Computed values

compound & space group & system & theory & remark & result \\
\hline
Ca$_4$FeNi$_2$C$_5$ & C2/m & - & PBEsol & not the ground state & V/N 15.3 Å3/atom \\
NdSCl & P4/nmm & - & revM06 & - & magnetic moment per atom 1.00 μB per atom \\
Cr$_2$AgCu & P4/mmm & - & PET-OMat-S (machine-learned potential) & - & arithmetic mean of the Voigt and Reuss shear moduli 62.44 GPa; VRH Young's modulus 167.3 GPa; highest Γ-point phonon frequency of the simulation cell 279.3 cm-1; ν$_H$ 0.340 \\
Hf$_2$Co$_2$Cu & P4/mbm & using the Hf$_2$Co$_2$Au cell parameters & PBEsol & - & C$_{33}$ 187.0 GPa; C$_{44}$ 63.88 GPa; ν$_H$ 0.355; longitudinal wave speed c$_L$ in a polycrystal 4.120 km s⁻¹; transverse acoustic velocity v$_T$ in polycrystalline form 1.955 km s⁻¹; Debye temperature derived from elastic moduli 263.5 K \\